compound  space group  system  functional  remark  surface energy γ [J/m^2]
V4AuSiC2  P-6m2  (11-20) surface, 5.8 Å film  HSE  doubtful: it includes the strain energy of another functional's geometry  2.70
ordered Cd0.2Hg0.8S0.2Se0.8  Imm2  (010) slab, 8.6-Å-thick slab  r2SCAN+D3(BJ)+SOC  doubtful: it includes the strain energy of another functional's geometry  0.33
ordered CdSe0.5Te0.5  Pmc21  (110) slab, 11.5-Å-thick slab  DFT-LDA  doubtful: it includes the strain energy of another functional's geometry  0.34
tetragonal yttrium disilicide  -  (110) slab, 5.5-Å-thick slab  r2SCAN+SOC  -  0.81
Pd2CuAl  I4/mmm  (100) surface, 8.0 Å film  vdW-DF2  doubtful: it includes the strain energy of another functional's geometry  1.12
ZrNb2C3  Immm  (010) slab, 9.0-Å-thick slab  optB88-vdW  doubtful: it includes the strain energy of another functional's geometry  1.71
Co3Ni2O8  C2/m  (100) slab, 13.3-Å-thick slab  r²SCAN  -  0.97
Nb10Ge7  P-31m  (10-11) slab, 8.4-Å-thick slab  MACE-MPA-0 (machine-learned potential)  -  1.67